Simulation summary

CsMnHP3O10 (C2) by r2SCAN+U → largest spin magnetic moment in an atom-centered sphere 3.36 Bohr magnetons
CoCu$_2$O$_3$ (Pmmn) by r2SCAN+U → Pugh's ductility index (B/G) 2.31, speed of sound (longitudinal) 5.30 km s⁻¹, speed of sound (transverse waves) 2.78 km s⁻¹, average sound velocity 3.11 km s⁻¹, Debye temperature θ$_D$ 427 K, minimum phonon thermal conductivity 1.3 W/m-K
SnZnPt (Pnma) by r2SCAN meta-GGA → distance between the nearest platinum and zinc atoms 2.58 Å, distance between the nearest platinum and tin atoms 2.64 Å
Ag$_5$YS$_4$ (Immm) by r2SCAN meta-GGA (remark: elastically unstable) → crystal density 5.97 g/cm³
Bi$_2$Sc$_2$K$_2$Se (I4/mmm) by r2SCAN+rVV10 → calculated band gap including spin-orbit coupling 0.00 eV
Hf$_8$C$_3$N$_4$ (C2/m) by r2SCAN meta-GGA → density of states at the Fermi energy 0.18 per eV per atom
MgK$_4$Cl$_6$ (R$\bar{3}$c) by r2SCAN+rVV10 → energy separation between the two highest valence bands 0.00 eV
Eu(OH)3 (P63/m) by HSE06 hybrid DFT → calculated smallest direct band-gap energy E$_g$,dir 3.37 eV
Pt$_9$Ca$_2$Sr (R$\bar{3}$m) by r2SCAN meta-GGA → B$_0$ 161 GPa
Sn$_2$Cd$_2$BaNa$_2$ (R$\bar{3}$m) by r2SCAN meta-GGA → ΔE$_f$ -0.46 eV/atom
Cs4CuSb2Br12 (C2/m) by r2SCAN+U+rVV10 → ΔE$_f$ -1.30 eV/atom
AgCo$_2$Sc$_6$ (Immm) by r2SCAN meta-GGA → mean Bader atomic volume of scandium 14.8 Å3, mean Bader atomic volume of cobalt 26.4 Å3, mean Bader atomic volume of silver 35.9 Å3
LaPtAl3 (I4mm) by r2SCAN meta-GGA → DOS at E$_F$ with SOC 0.47 per eV per atom, binding energy per atom relative to free atoms (SOC included) 4.87 eV/atom
Sr$_3$Se$_3$O$_8$Cl$_2$ (Pnma) by r2SCAN meta-GGA → ΔE$_f$ -2.00 eV/atom
InPd$_2$Y$_2$ (P4/mbm) by r2SCAN meta-GGA → unscreened Drude ħω_p 3.66 eV, minimum principal-axis bare plasma energy ħω_p,min 3.25 eV, energy of the lowest-lying plasmon 12.39 eV, −ε′/ε″ (633 nm) 0.16, opaque-surface solar absorptance α$_{sol}$ 41 %, luminous transmittance of a 10 nm thick film 32 %
Ni$_8$Sc (I4/mmm) by r2SCAN meta-GGA → ΔE$_f$ -0.12 eV/atom